DFT results

MoOCl4* → MoCl4* + O* on Mo(110) precovered with 8.0 Cl/nm², cell cross-section 1.12 nm^2 / harmonic transition-state theory on rev-vdW-DF2 (remark: this method missed its lab check on clean surfaces' barriers; the layer rearranges into a higher form than its reference, and a lower one may exist; any barrier to entering the layer is left out; may be too fast, as any rise to the separated fragments isn't counted) / log10 of the reaction probability per collision from the gas (300 °C, if the layer doesn't block it) 0.0
reaction Ru(acac)2(CO)2* → Ru(acac)(CO)2* + acac* on Ru(0001) precovered with 5.7 NH per nm², 1.59 nm² cell, acac: acetylacetonate / harmonic transition-state theory on RPBE//rev-vdW-DF2 (remark: any barrier to entering the layer is left out; DFT didn't follow the whole path; may be too fast, as any rise to the separated fragments isn't counted) / log10 of the reaction probability per collision from the gas (300 °C, if the layer doesn't block it) -23.3